At the HSE06 level, a Si atom occupying an Al lattice site (Si<sub>Al</sub>) (next to 6 Al and 6 Ta) in Al<sub>2</sub>Ta<sub>5</sub>TiC<sub>4</sub> (P3m1) (site fraction 1/8) shows a substitution energy E<sub>sub</sub> of 0.50 eV.
According to r2SCAN, a neutral Rh-site vacancy (V<sub>Rh</sub>) (site 2 of 5) in Rh<sub>14</sub>FeCr (P4/mmm) (vs. pure elements, 32 atoms/cell) has a formation energy E<sub>f</sub> of 1.58 eV.